Relaxed structures from a DFT study of these cases:
- C on O's site with added H near the interface of amorphous HfO2 on amorphous InGaZnO4
- C on O's site near the interface of amorphous HfO2 on amorphous InGaZnO4

They can include metastable forms and reference structures, such as a clean host or a free molecule. Learned potentials proposed many of the starting structures, and made any amorphous part.

A periodic cell (CGa20HHf40In20O159Zn20, net moment 1 μB), relaxed in r2SCAN:
261
Lattice="11 0 0 0 11 0 0 0 26.3517" pbc="T T T"
O 7.791 1.144 0.102
O 5.976 8.359 0.078
In 1.734 9.325 0.157
O 5.101 0.013 0.363
O 4.388 5.604 0.384
Ga 0.763 4.3 0.62
O 3.369 8.143 0.627
Zn 5.149 1.93 0.902
In 9.545 2.048 0.937
O 10.348 5.658 0.946
O 0.129 8.147 1.187
Zn 6.91 7.444 1.543
O 7.486 9.812 1.468
O 7.141 5.336 1.685
In 4.664 9.482 1.745
O 1.806 5.299 1.816
O 0.555 2.81 1.905
In 9.497 9.469 1.863
In 1.786 1.119 2.015
O 3.496 2.259 2.031
O 1.813 10.11 2.128
Zn 7.264 0.608 2.169
In 3.657 6.484 2.156
Ga 8.89 5.452 2.336
Ga 0.573 6.654 2.325
O 8.692 7.459 2.357
O 9.374 0.594 2.611
O 6.2 2.203 2.564
O 9.088 3.531 2.666
Zn 2.894 3.869 2.845
O 5.361 7.599 2.754
Zn 6.225 4.103 2.953
O 1.959 7.499 3.181
O 4.517 4.824 3.463
Zn 4.426 1.508 3.65
O 10.404 5.865 3.591
C 4.798 10.588 3.596
O 6.262 10.64 3.638
Ga 1.456 9.177 3.681
In 0.068 3.786 3.777
O 10.509 9.231 3.864
O 1.252 0.976 4.127
Zn 8.301 2.441 4.161
O 7.739 5.864 4.449
H 4.431 9.961 4.415
O 1.923 4.129 4.498
In 10.319 0.334 4.623
In 9.179 7.5 4.56
In 5.802 7.079 4.713
O 6.821 3.258 5.063
O 3.718 6.733 5.069
O 10.105 2.709 5.245
O 7.382 8.467 5.21
Ga 7.064 10.229 5.184
O 2.228 9.465 5.324
O 8.327 0.63 5.358
O 3.805 2.265 5.434
In 3.659 4.641 5.574
Ga 7.337 4.803 5.916
In 2.169 0.756 6.022
Zn 5.517 2.165 6.167
Ga 3.08 8.015 6.159
O 5.727 5.584 6.34
O 6.05 0.124 6.444
O 10.009 7.525 6.481
O 0.115 10.732 6.495
O 4.811 8.502 6.77
Zn 0.437 8.82 6.889
Ga 10.664 3.13 6.98
Ga 7.834 1.034 7.211
O 8.411 4.911 7.412
O 0.13 4.831 7.467
O 1.879 7.537 7.451
O 1.055 1.987 7.567
O 3.289 4.545 7.627
Ga 9.803 6.145 7.643
Ga 4.921 10.151 7.555
Zn 5.643 6.968 7.72
O 3.188 10.789 7.666
O 9.267 2.211 7.841
O 6.548 2.295 7.773
Zn 1.791 5.694 8.114
O 8.554 10.592 8.096
In 10.501 0.443 8.45
O 7.273 7.287 8.713
O 0.626 9.579 8.882
In 7.843 3.538 8.989
Zn 2.062 2.357 9.147
O 5.801 10.455 9.12
Ga 2.417 10.055 9.235
Ga 4.23 4.58 9.284
O 4.572 6.486 9.27
In 7.621 9.209 9.308
O 10.305 6.745 9.368
Zn 5.546 1.447 9.493
O 3.976 2.716 9.567
O 3.682 8.959 9.975
O 6.128 4.5 10.06
O 2.449 5.454 10.135
Ga 10.941 8.396 10.147
O 2.18 0.523 10.261
O 7.235 1.991 10.313
O 10.152 0.954 10.422
Ga 3.202 7.196 10.547
O 9.119 4.011 10.588
In 6.367 6.617 10.573
O 9.306 9.072 10.668
Ga 9.677 5.746 10.808
O 1.369 2.812 10.934
O 1.45 7.944 11.112
O 6.512 8.786 11.122
Ga 4.962 9.895 11.1
O 5.09 0.726 11.353
In 8.374 0.653 11.372
Zn 0.696 0.614 11.576
In 3.399 1.876 11.576
Ga 1.728 4.46 11.641
O 8.212 6.45 11.65
Zn 6.743 3.308 11.75
O 0.045 5.281 11.933
O 4.574 6.779 11.904
O 3.498 3.943 12.175
In 9.896 3.245 12.444
In 8.585 8.452 12.597
O 0.312 9.961 12.576
O 4.232 9.441 12.758
O 7.952 2.172 12.906
Ga 4.476 5.253 12.896
Ga 1.081 8.336 12.99
O 8.098 10.514 13.046
O 10.778 1.554 13.195
O 6.192 4.532 13.161
O 2.629 1.01 13.305
O 10.408 7.507 13.396
Zn 5.503 8.244 13.447
O 2.03 6.688 13.471
O 1.157 3.91 13.592
Zn 7.767 5.796 13.715
O 7.201 7.622 13.861
Zn 10.265 10.721 13.947
O 9.391 4.61 13.984
Hf 0.231 5.729 14.139
Zn 3.289 10.324 14.141
Hf 1.427 2.118 14.455
Hf 7.43 0.969 14.621
O 4.264 5.515 14.73
O 1.859 8.854 14.751
O 5.655 2.25 15.043
Hf 2.996 7.121 15.281
O 4.699 8.224 15.293
Hf 5.677 4.226 15.382
O 8.974 10.883 15.403
O 0.67 0.316 15.522
O 8.432 2.36 15.72
O 7.337 5.211 15.688
O 6.09 10.83 15.714
O 2.878 2.622 15.827
O 1.644 5.639 15.844
O 0.092 2.796 15.923
O 10.191 6.021 15.917
O 3.353 10.731 16.046
Hf 9.186 4.268 16.188
Hf 4.513 1.266 16.497
Hf 10.005 1.161 16.579
Hf 5.825 9.04 16.747
Hf 1.291 9.728 16.696
O 7.506 8.06 16.902
O 2.39 7.846 17.14
O 10.793 8.261 17.125
O 5.364 4.253 17.314
Hf 0.586 6.41 17.448
Hf 1.749 3.351 17.456
O 10.868 4.332 17.646
O 10.449 10.595 17.832
O 5.069 7.387 17.871
O 5.823 1.452 18.023
O 8.293 4.606 17.955
Hf 6.722 6.09 18.114
Hf 9.02 8.752 18.119
O 3.441 2.269 18.246
O 9.303 1.982 18.292
O 2.235 10.256 18.33
O 5.081 9.896 18.511
O 1 1.96 18.621
O 2.096 5.131 18.552
O 7.932 10.393 18.565
Hf 3.521 8.483 18.977
Hf 5.184 3.203 19.125
O 8.084 7.173 19.167
Hf 9.799 3.789 19.293
O 10.562 6.108 19.311
Hf 9.62 0.427 19.633
Hf 6.272 0.233 19.73
Hf 2.513 0.834 19.654
O 5.812 5.272 19.668
O 1.63 7.752 19.666
O 9.944 8.867 19.98
O 6.806 2.491 20.14
O 4.515 1.259 20.351
Hf 1.357 5.743 20.364
O 8.611 4.789 20.536
O 0.457 0.143 20.601
O 4.229 7.574 20.623
O 2.938 9.898 20.596
O 9.652 2.206 20.74
O 0.401 4.014 20.718
O 4.111 3.818 20.751
O 8.064 0.168 20.926
Hf 9.223 6.718 20.883
Hf 0.771 9.096 21.012
O 2.215 1.965 21.373
O 5.932 9.907 21.416
Hf 4.647 5.702 21.553
Hf 7.501 3.531 21.698
O 0.129 7.003 21.745
O 7.852 7.837 21.839
Hf 0.326 2.23 21.87
O 2.517 5.921 21.976
Hf 4.131 9.198 22.217
Hf 4.08 2.319 22.275
O 6.485 5.203 22.25
Hf 7.832 9.779 22.392
O 2.028 8.662 22.599
O 9.992 9.526 22.594
O 3.981 0.2 22.79
O 6.12 2.429 22.844
O 8.924 5.662 22.853
O 5.024 7.368 23.054
O 8.704 2.852 23.189
O 4.115 4.266 23.168
Hf 1.478 6.928 23.435
O 0.499 0.797 23.471
O 0.378 3.384 23.508
Hf 7.215 6.727 23.54
O 8.457 0.125 24.051
O 7.151 8.778 24.096
O 3.196 2.108 24.251
Hf 9.639 4.403 24.28
Hf 10.314 10.378 24.382
O 6.066 0.339 24.519
Hf 7.268 2.018 24.538
O 3.901 9.238 24.488
O 0.053 5.993 24.634
O 2.899 6.284 24.687
Hf 4.064 0.224 24.808
O 5.862 5.835 24.829
O 0.552 8.597 24.883
Hf 1.151 1.999 25.004
Hf 3.905 4.292 25.124
O 8.443 6.462 25.247
Hf 4.541 7.373 25.252
O 8.093 3.719 25.442
O 5.491 3.036 25.698
Hf 7.148 10.04 25.769
O 10.6 3.282 25.885
O 2.146 3.651 25.927
Hf 10.104 7.282 25.87
O 9.212 9.242 25.907
O 2.324 0.365 26.032
O 10.804 0.69 26.038
Zn 6.681 4.794 26.246

A periodic cell (CGa20HHf40In20O159Zn20, charge +2, net moment 1 μB), relaxed in r2SCAN:
261
Lattice="11 0 0 0 11 0 0 0 26.3517" pbc="T T T"
O 7.841 1.041 0.068
O 6.061 8.275 0.069
In 1.913 9.232 0.104
O 5 0.029 0.463
O 4.411 5.337 0.489
Ga 0.813 4.351 0.655
In 9.54 2.182 0.868
O 10.377 5.695 0.941
O 3.444 7.951 0.9
Zn 5.182 1.887 1.047
O 0.182 8.178 1.156
Zn 6.91 7.298 1.577
In 4.933 9.365 1.634
O 7.298 9.87 1.649
Zn 3.5 4.134 1.675
In 1.801 1.113 1.773
O 7.152 5.313 1.756
O 0.583 2.827 1.878
O 1.808 5.356 1.905
In 9.474 9.498 1.855
O 1.946 10.11 2.043
Zn 7.446 0.725 2.064
O 3.505 2.28 2.142
Ga 8.944 5.466 2.297
Ga 0.54 6.729 2.314
O 8.722 7.486 2.295
O 6.493 2.292 2.427
O 9.475 0.602 2.484
O 9.169 3.586 2.656
In 3.562 6.645 2.671
O 5.421 7.725 2.864
Zn 6.214 4.112 3.085
O 4.493 10.775 3.249
O 4.43 4.757 3.445
O 1.769 7.561 3.383
O 10.386 5.907 3.591
Ga 1.454 9.34 3.636
In 0.203 3.889 3.72
C 5.436 0.346 3.809
O 10.522 9.349 3.829
Zn 2.95 2.498 4.01
O 1.382 1.01 4.06
H 5.246 1.38 4.117
Zn 8.349 2.633 4.198
In 10.357 0.47 4.548
In 9.225 7.611 4.542
O 7.718 6.07 4.588
O 1.971 4.029 4.711
Ga 6.975 10.531 4.782
O 3.775 6.878 4.904
In 5.932 7.352 4.872
O 7.469 8.813 4.89
O 6.758 3.388 5.035
O 8.311 0.798 5.197
O 10.209 2.747 5.17
O 2.412 9.604 5.19
In 3.685 4.854 5.586
O 3.682 1.989 5.697
Ga 7.286 4.906 5.959
In 2.117 0.595 6.133
Ga 3.083 8.121 6.066
Zn 5.438 2.242 6.205
O 6.095 0.148 6.341
O 5.665 5.694 6.338
O 0.11 10.698 6.423
O 9.936 7.545 6.506
O 4.881 8.497 6.652
Ga 10.7 3.127 6.944
Zn 0.369 8.788 6.94
Ga 7.818 1.005 7.121
O 1.884 7.527 7.294
O 8.378 4.915 7.43
O 0.119 4.835 7.462
Ga 4.99 10.162 7.464
O 1.019 1.932 7.604
O 3.324 4.614 7.614
Ga 9.777 6.135 7.647
O 9.264 2.201 7.749
O 6.56 2.29 7.73
O 3.212 10.617 7.684
Zn 5.579 6.997 7.796
O 8.571 10.584 8.018
Zn 1.783 5.703 8.113
In 10.482 0.443 8.433
O 7.259 7.292 8.694
O 0.631 9.556 8.862
In 7.86 3.49 8.972
O 5.84 10.444 9.034
Zn 2.057 2.32 9.157
Ga 4.232 4.563 9.304
O 4.562 6.473 9.319
In 7.631 9.217 9.27
Ga 2.438 9.997 9.277
O 10.309 6.738 9.364
Zn 5.545 1.415 9.467
O 3.972 2.694 9.532
O 3.704 8.916 10.022
O 6.134 4.486 10.052
O 2.43 5.442 10.13
Ga 10.93 8.397 10.154
O 2.176 0.492 10.253
O 7.228 1.962 10.293
O 10.137 0.946 10.405
O 9.108 3.993 10.581
In 6.383 6.608 10.583
Ga 3.2 7.167 10.604
O 9.296 9.082 10.649
Ga 9.683 5.724 10.801
O 1.379 2.777 10.942
O 1.444 7.941 11.109
O 6.53 8.784 11.098
Ga 4.968 9.853 11.137
O 5.082 0.683 11.307
In 8.366 0.636 11.369
Zn 0.684 0.608 11.563
In 3.405 1.846 11.568
Ga 1.73 4.429 11.646
O 8.224 6.442 11.643
Zn 6.758 3.308 11.729
O 0.039 5.241 11.933
O 4.59 6.762 11.933
O 3.526 3.926 12.127
In 9.88 3.226 12.443
In 8.585 8.442 12.585
O 0.303 9.945 12.563
O 4.255 9.419 12.795
O 7.947 2.155 12.895
Ga 4.491 5.219 12.899
Ga 1.073 8.322 12.994
O 8.09 10.498 13.041
O 10.781 1.542 13.19
O 6.213 4.514 13.17
O 2.642 0.996 13.305
O 10.406 7.483 13.388
O 2.03 6.67 13.461
Zn 5.512 8.21 13.483
O 1.188 3.898 13.59
Zn 7.784 5.784 13.731
O 7.22 7.606 13.867
Zn 10.268 10.708 13.941
O 9.394 4.585 13.993
Hf 0.232 5.706 14.133
Zn 3.283 10.31 14.146
Hf 1.431 2.101 14.45
Hf 7.431 0.945 14.618
O 4.263 5.476 14.731
O 1.857 8.829 14.753
O 5.658 2.221 15.043
Hf 2.998 7.088 15.274
O 4.708 8.182 15.32
Hf 5.69 4.199 15.374
O 8.976 10.861 15.396
O 0.671 0.291 15.518
O 8.435 2.338 15.72
O 7.343 5.197 15.715
O 6.098 10.799 15.721
O 2.88 2.589 15.835
O 1.645 5.614 15.84
O 0.099 2.775 15.927
O 10.195 5.991 15.921
O 3.353 10.704 16.049
Hf 9.191 4.24 16.195
Hf 4.517 1.233 16.491
Hf 10.008 1.133 16.574
Hf 1.29 9.698 16.687
Hf 5.843 9.011 16.753
O 7.509 7.994 16.927
O 2.393 7.81 17.141
O 10.798 8.227 17.136
O 5.374 4.232 17.311
Hf 0.587 6.375 17.441
Hf 1.752 3.317 17.458
O 10.869 4.301 17.664
O 10.455 10.563 17.829
O 5.074 7.356 17.89
O 5.842 1.424 18.025
O 8.297 4.575 17.978
Hf 6.744 6.071 18.093
Hf 9.03 8.707 18.134
O 3.456 2.228 18.247
O 9.31 1.951 18.299
O 2.249 10.206 18.324
O 5.085 9.866 18.512
O 1.013 1.913 18.617
O 2.1 5.106 18.556
O 7.938 10.348 18.558
Hf 3.526 8.441 18.952
Hf 5.21 3.169 19.091
O 8.086 7.138 19.193
Hf 9.787 3.758 19.303
O 10.563 6.089 19.33
Hf 9.643 0.396 19.625
Hf 2.519 0.791 19.628
Hf 6.294 0.2 19.714
O 5.826 5.229 19.671
O 1.653 7.722 19.689
O 9.953 8.835 20.004
O 6.808 2.477 20.164
O 4.526 1.196 20.37
Hf 1.349 5.716 20.355
O 0.481 0.106 20.593
O 8.631 4.762 20.586
O 4.271 7.545 20.646
O 2.947 9.854 20.584
O 4.106 3.768 20.709
O 0.421 3.972 20.7
O 9.666 2.166 20.754
O 8.081 0.141 20.909
Hf 9.216 6.707 20.909
Hf 0.792 9.069 21.025
O 2.237 1.911 21.369
O 5.953 9.89 21.414
Hf 4.64 5.619 21.475
Hf 7.456 3.552 21.716
Hf 0.346 2.213 21.843
O 0.139 6.983 21.773
O 7.826 7.815 21.865
O 2.531 5.892 21.971
Hf 4.165 9.153 22.136
Hf 4.092 2.247 22.232
O 6.445 5.239 22.279
Hf 7.88 9.764 22.38
O 2.07 8.631 22.625
O 10.01 9.536 22.608
O 3.961 0.077 22.88
O 6.107 2.37 22.867
O 8.886 5.69 22.895
O 4.132 4.223 23.087
O 8.638 2.912 23.234
O 4.983 7.517 23.253
Hf 1.504 6.895 23.419
O 0.538 0.797 23.46
O 0.344 3.399 23.479
Hf 7.187 6.748 23.6
O 8.457 0.133 24.035
O 7.268 8.781 24.13
O 3.221 2.133 24.232
Hf 9.612 4.432 24.308
Hf 10.346 10.419 24.388
O 6.04 0.259 24.587
Hf 7.258 1.968 24.555
O 0.045 6.03 24.629
O 2.894 6.188 24.742
Hf 4.026 0.228 24.874
O 5.818 5.761 24.882
O 0.53 8.645 24.902
Hf 1.127 2.07 24.969
Hf 3.973 4.181 25.028
O 3.627 9.223 24.971
O 8.439 6.423 25.296
Hf 4.47 7.279 25.372
O 8.15 3.615 25.589
O 5.505 2.912 25.713
Hf 7.193 10.025 25.775
O 10.682 3.404 25.867
Hf 10.112 7.311 25.874
O 10.752 0.825 25.962
O 2.248 3.62 26.039
O 9.198 9.3 26.009
O 2.268 0.487 26.052
Zn 6.666 4.698 26.311

A periodic cell (CGa20HHf40In20O159Zn20, charge +2, net moment 1 μB), relaxed in r2SCAN:
261
Lattice="11 0 0 0 11 0 0 0 26.3517" pbc="T T T"
O 7.852 1.13 0.079
O 5.978 8.468 0.098
In 1.743 9.32 0.082
O 5.035 0.138 0.565
Ga 0.756 4.432 0.62
O 3.376 8.117 0.579
O 4.399 5.297 0.667
Zn 4.649 2.066 0.904
In 9.44 2.252 0.911
O 10.294 5.782 0.986
O 0.119 8.262 1.173
O 7.121 5.666 1.645
O 7.513 9.934 1.573
Zn 6.741 0.712 1.741
Zn 6.888 7.78 1.703
In 1.175 1.056 1.823
O 1.755 5.464 1.82
In 4.364 9.585 1.765
In 9.545 9.614 1.901
O 0.5 3.063 1.987
Zn 5.617 4.434 1.965
O 2.051 10.163 2.029
O 3.11 2.091 2.069
O 6.173 2.542 2.18
In 3.551 6.559 2.256
Ga 8.8 5.628 2.446
Ga 0.527 6.804 2.369
O 9.999 0.667 2.457
O 8.703 7.625 2.456
O 8.977 3.682 2.635
Zn 2.713 3.846 2.777
O 5.22 7.792 2.793
O 1.901 7.697 3.202
O 4.374 4.794 3.421
Zn 7.444 2.975 3.549
O 6.034 0.032 3.634
O 10.381 5.975 3.638
Ga 1.465 9.437 3.721
C 4.734 10.628 3.71
Zn 3.471 1.222 3.762
In 10.937 3.916 3.854
O 10.514 9.338 3.907
O 1.42 0.617 4.102
O 1.873 4.09 4.508
O 7.758 5.881 4.46
In 10.29 0.497 4.649
In 9.17 7.625 4.609
H 4.556 9.97 4.571
In 5.768 7.079 4.706
O 3.669 6.733 4.989
O 7.284 8.555 4.982
Ga 7.011 10.311 5.058
O 10.337 2.594 5.278
O 6.829 3.111 5.281
O 8.326 0.536 5.351
O 2.255 9.453 5.407
O 3.625 1.982 5.544
In 3.604 4.665 5.523
Ga 7.304 4.765 5.897
In 2.054 0.603 6.235
Zn 5.389 2.07 6.183
Ga 3.049 7.959 6.161
O 5.696 5.586 6.274
O 5.987 0.055 6.398
O 9.931 7.543 6.534
O 0.063 10.715 6.518
O 4.799 8.423 6.744
Zn 0.415 8.787 6.922
Ga 10.682 3.077 7.023
Ga 7.807 1.02 7.139
O 0.097 4.804 7.448
O 8.361 4.89 7.407
O 1.835 7.458 7.425
O 3.301 4.512 7.577
Ga 9.756 6.109 7.649
Ga 4.917 10.067 7.555
O 1.009 1.911 7.698
Zn 5.616 6.901 7.727
O 6.477 2.196 7.793
O 9.229 2.186 7.814
O 3.189 10.691 7.773
Zn 1.773 5.624 8.122
O 8.5 10.593 8.108
In 10.428 0.399 8.496
O 7.248 7.25 8.697
O 0.611 9.546 8.892
In 7.805 3.473 8.968
O 5.789 10.377 9.113
Zn 2.045 2.275 9.24
Ga 4.218 4.518 9.272
O 4.543 6.42 9.26
In 7.603 9.171 9.297
Ga 2.401 9.981 9.33
O 10.279 6.7 9.364
Zn 5.534 1.376 9.488
O 3.953 2.667 9.577
O 6.117 4.46 10.033
O 3.685 8.878 10.005
O 2.418 5.388 10.122
Ga 10.914 8.348 10.144
O 2.18 0.46 10.337
O 7.208 1.956 10.328
O 10.122 0.937 10.456
O 9.082 3.968 10.575
In 6.352 6.574 10.567
Ga 3.183 7.125 10.556
O 9.289 9.045 10.65
Ga 9.655 5.696 10.806
O 1.344 2.746 11
O 1.432 7.913 11.098
O 6.519 8.739 11.126
Ga 4.959 9.826 11.117
O 5.09 0.658 11.343
In 8.339 0.63 11.394
Zn 0.674 0.597 11.611
In 3.422 1.825 11.619
O 8.195 6.415 11.641
Zn 6.751 3.297 11.744
Ga 1.721 4.407 11.663
O 0.025 5.224 11.926
O 4.563 6.729 11.889
O 3.505 3.904 12.161
In 9.886 3.212 12.437
In 8.57 8.423 12.583
O 0.286 9.933 12.587
O 4.232 9.391 12.779
O 7.944 2.151 12.918
Ga 4.473 5.215 12.896
Ga 1.066 8.312 12.986
O 8.091 10.484 13.059
O 10.764 1.534 13.224
O 6.194 4.51 13.16
O 2.644 0.983 13.345
O 10.395 7.469 13.367
O 2.021 6.669 13.461
Zn 5.511 8.213 13.475
O 1.173 3.897 13.602
Zn 7.773 5.77 13.711
O 7.207 7.593 13.869
O 9.391 4.579 13.987
Zn 10.242 10.691 13.962
Hf 0.223 5.707 14.131
Zn 3.289 10.286 14.155
Hf 1.419 2.099 14.462
Hf 7.424 0.963 14.635
O 4.26 5.497 14.725
O 1.846 8.831 14.753
O 5.651 2.244 15.053
Hf 2.989 7.101 15.275
O 4.697 8.2 15.312
Hf 5.678 4.22 15.385
O 8.961 10.872 15.423
O 0.657 0.299 15.536
O 8.428 2.353 15.735
O 7.34 5.203 15.692
O 6.075 10.823 15.719
O 2.873 2.605 15.833
O 1.643 5.625 15.847
O 0.098 2.786 15.939
O 10.19 6.015 15.91
O 3.343 10.702 16.062
Hf 9.18 4.264 16.189
Hf 4.499 1.251 16.491
Hf 9.999 1.154 16.587
Hf 1.292 9.716 16.695
Hf 5.819 9.039 16.751
O 7.502 8.059 16.924
O 2.387 7.833 17.142
O 10.787 8.258 17.139
O 5.366 4.278 17.322
Hf 0.582 6.403 17.439
Hf 1.74 3.349 17.451
O 10.863 4.338 17.648
O 5.066 7.396 17.894
O 10.435 10.596 17.86
O 5.82 1.463 18.014
O 8.293 4.619 17.97
Hf 6.73 6.103 18.115
Hf 9.022 8.759 18.131
O 3.437 2.271 18.241
O 9.31 1.999 18.306
O 2.221 10.245 18.345
O 5.073 9.912 18.518
O 0.998 1.964 18.64
O 2.094 5.128 18.553
O 7.932 10.403 18.589
Hf 3.522 8.482 18.961
Hf 5.176 3.213 19.104
O 8.097 7.176 19.178
Hf 9.79 3.816 19.296
O 10.577 6.1 19.33
Hf 9.612 0.451 19.636
Hf 2.509 0.845 19.639
Hf 6.269 0.254 19.714
O 5.823 5.282 19.683
O 1.645 7.747 19.681
O 9.956 8.838 20.006
O 6.794 2.486 20.131
O 4.508 1.281 20.341
Hf 1.377 5.737 20.365
O 0.429 0.157 20.635
O 8.615 4.805 20.573
O 4.234 7.597 20.629
O 2.921 9.909 20.609
O 4.081 3.849 20.724
O 0.407 4.014 20.721
O 9.605 2.243 20.772
O 8.068 0.18 20.943
Hf 9.252 6.742 20.879
Hf 0.796 9.091 21.009
O 2.208 1.966 21.366
O 5.939 9.928 21.43
Hf 4.667 5.709 21.528
Hf 7.515 3.497 21.685
Hf 0.32 2.238 21.842
O 0.158 7.007 21.771
O 7.85 7.851 21.838
O 2.539 5.92 21.994
Hf 4.066 2.373 22.233
Hf 4.139 9.222 22.18
O 6.499 5.185 22.267
Hf 7.822 9.8 22.389
O 2.048 8.658 22.621
O 10.002 9.513 22.624
O 3.992 0.251 22.765
O 6.102 2.403 22.843
O 8.952 5.708 22.883
O 5.057 7.385 23.033
O 4.154 4.306 23.164
O 8.643 2.886 23.259
Hf 1.514 6.918 23.442
O 0.42 0.864 23.505
O 0.368 3.421 23.486
Hf 7.211 6.733 23.477
O 8.465 0.101 24.048
O 7.146 8.76 24.106
O 3.147 2.168 24.19
Hf 9.674 4.4 24.259
Hf 10.328 10.391 24.337
O 3.972 9.308 24.431
O 6.099 0.296 24.623
Hf 7.169 2.071 24.594
Hf 4.087 0.322 24.738
O 0.081 6.004 24.676
O 2.978 6.351 24.77
O 5.816 5.872 24.898
O 0.541 8.599 24.86
Hf 1.191 2.077 24.988
Hf 3.964 4.342 25.132
O 8.427 6.503 25.25
Hf 4.598 7.528 25.177
O 5.368 2.865 25.617
O 8.126 3.705 25.557
O 2.323 0.282 25.808
Hf 7.241 10.009 25.757
O 10.634 3.381 25.886
Hf 10.116 7.316 25.882
O 9.24 9.295 25.93
O 2.171 3.713 25.954
Zn 7.111 5.215 26.148
O 10.946 0.845 26.238
